DFT results

LDA on r2SCAN+rVV10 geometries run on unsupported (112) nanosheet comprising 8 cationic layers of t-HfO₂ (P42/nmc), (a, b, c) = (3.6, 3.6, 5.2) Å for indexing, 2:1 F-for-O exchange on both faces, 1 O replaced per face per 36 Å² cell (remark: not checked against measurements; it may have no barrier to the lower form; only metastable) finished: surface energy per unit area (mean of both faces, relative to the crystal and free HF and H2O at 0 K) = 0.49 J/m^2, ΔE vs. bulk m-phase (P21/c) and free HF and H₂O at 0 K = 254.2 meV per cation, reaction energy ΔEr of the pristine film with HF, releasing H₂O, per O replaced by 2 F (negative if favourable) = -3.224 eV, magnitude of the vacuum-level offset between the two faces = 0.02 eV
one-shot HSE06 on r2SCAN+rVV10 orbitals and geometries run on substrate-free Hf₀.₅Zr₀.₅O₂ film with a thickness of 6 cation layers, cut parallel to the (010) plane of the polar Pca21 crystal, polarized along c, alternating planes of hafnium and zirconium, 2 oxygen per 27 Å² of each face exchanged one-to-one for NH (remark: not checked against measurements) finished: surface energy per unit area (mean of both faces, relative to the crystal and free NH3 and H2O at 0 K) = 2.83 J/m^2, ΔE vs. bulk m-phase (P21/c) and free NH₃ and H₂O at 0 K = 848.2 meV per cation, bulk energy of the parent phase with respect to monoclinic P21/c bulk = 66.1 meV per cation, reaction energy ΔE per replacement of O with NH on the pristine film, consuming NH₃ and releasing H₂O (negative if favourable) = 0.827 eV